DFT results

When the reaction Ru(tmm)(CO)3 → Ru(tmm)(CO)2* + CO* (Ru(tmm)(CO)3 = tricarbonyl(trimethylenemethane)ruthenium) at a full inhibitor layer of 2,2,6,6-tetramethyl-3,5-heptanedione (enol) (bound by Hthd → C11H19O2* + ½ H2; 1.7 per nm²) on clean TiN(100) (1.78 nm² periodic slab model) is calculated with r2SCAN+rVV10 (remark: not checked against measurements), the energy of the adsorbed products relative to the separated reactants is -0.06 eV. We ran rev-vdW-DF2//r2SCAN+rVV10 on the reaction O-H* + Ru(EtCp)2 → O-Ru(EtCp)* + EtCpH (Ru(EtCp)2 = bis(ethylcyclopentadienyl)ruthenium) at a full inhibitor layer of octylphosphonic acid (bound by OctPO3H2 + OH* → PC8H18O3* + H2O; 4.1 per nm²), less one molecule per cell, on amorphous SiO2 surface bearing 4.1 OH groups per nm² (1.45 nm² periodic slab model) (remark: not checked against measurements; from a constrained structure, not a true saddle; one patch of a glass that a learned potential made; the reference layer relaxed to a lower form; the slab has a lower form) and found that its ETS relative to the separated reactants is 2.84 eV and its ΔE‡ (from the adsorbed state) is 3.53 eV. When H2 adsorbed on a full inhibitor layer of 1-hexyne (bound by BuCCH → C6H9* + ½ H2; 5.4 per nm²) on clean W(110) surface (1.48 nm² periodic slab model) is calculated with r2SCAN+rVV10 (remark: this method missed its lab check on layers' densities and losses), the molecular adsorption energy, E(surface + molecule) − E(surface) − E(molecule) is -0.02 eV. When the reaction C4H9S* → C4H9* + S* at a full inhibitor layer of butanethiol (bound by BuSH → C4H9S* + ½ H2; 5.6 per nm²) on bare Cu(110) (1.08 nm² cell) is calculated with transition-state theory on optB88-vdW//r2SCAN+rVV10 (remark: r2SCAN+rVV10 missed its lab check on layers' densities and losses; a surface atom is also pulled from its site; other bonds change too; the product can fall back, so it assumes a further step that takes 1 s; the products may lie far above their lowest places; with estimated vibrations), the log10 of net reaction events per site per second at 150 °C, disregarding competing reactions is -2.9, the log10 of net reaction events per site per second at 250 °C, disregarding competing reactions is -2.3, the log10 of net reaction events per site per second at 350 °C, disregarding competing reactions is -1.9 and the log10 of net reaction events per site per second at 450 °C, disregarding competing reactions is -1.6. We ran r2SCAN+rVV10 on the reaction MoH(C5H5)2* + H2 → MoH2(C5H5)2* + H* (with that H on an atom that held the fragment) on amorphous HfO2 surface with an OH density of 6.7 nm⁻² and chemisorbed O-MoH(C5H5)2* formed when MoCp2H2 reacts at O-H* and releases H2 (1.19 nm² periodic slab model) (remark: not checked against measurements; a product has no bond to the surface, and might desorb; one patch of a glass that a learned potential made; other bonds change too) and found that its energy of the adsorbed products relative to the separated reactants is -1.08 eV. When bis(ethylcyclopentadienyl)ruthenium adsorbed on a full inhibitor layer of (dimethylamino)dimethyl(octyl)silane (bound by SiMe2(nOct)(NMe2) → SiC12H28N* + ½ H2; 1.9 per nm²) on clean Ru(0001) surface (1.57 nm² periodic slab model) is calculated with r2SCAN+rVV10 (remark: not checked against measurements; the inhibitors move aside, over an unknown barrier), the molecular adsorption energy, E(surface + molecule) − E(surface) − E(molecule) is -0.94 eV.